{"formula": "Co7Ru", "sg": "#187", "xc": "r2SCAN+rVV10", "DOS within ~0.2 eV of E_F [states/eV per atom]": 0.851, "spin polarization around the Fermi energy [%]": -60.23, "largest local spin magnetic moment μ_spin [Bohr magnetons]": 1.930}
{"formula": "CoBa2F6", "sg": "#139", "xc": "r2SCAN meta-GGA", "DOS within ~0.2 eV of E_F [states/eV per atom]": 0.487, "spin polarization around the Fermi energy [%]": -100, "largest local spin magnetic moment μ_spin [Bohr magnetons]": 2.740}
{"formula": "Mg2AgAl", "sg": "P63/mmc", "case": "on the lattice of Mg2CuAl", "xc": "TPSS", "DOS within ~0.2 eV of E_F [states/eV per atom]": 0.284}
{"formula": "Cu4Hf3SiGe", "sg": "#174", "xc": "DFT (PBEsol)", "DOS within ~0.2 eV of E_F [states/eV per atom]": 0.325}
{"formula": "Ta5C3P2", "sg": "#166", "case": "+1.5% axial strain in the [0001] direction", "xc": "r2SCAN meta-GGA", "DOS within ~0.2 eV of E_F [states/eV per atom]": 0.252, "total energy per atom referenced to zero strain [meV atom⁻¹]": 2.936, "uniaxial tensile stress (negative in compression) [GPa]": 4.850}
{"formula": "La5P4Sb", "sg": "#71", "xc": "r2SCAN meta-GGA", "DOS within ~0.2 eV of E_F [states/eV per atom]": 0.064}
{"formula": "W2B", "sg": "#140", "xc": "DFT (PBEsol)", "DOS within ~0.2 eV of E_F [states/eV per atom]": 0.578}
{"formula": "Ru3Mo2", "sg": "#156", "xc": "rSCAN", "DOS within ~0.2 eV of E_F [states/eV per atom]": 0.882}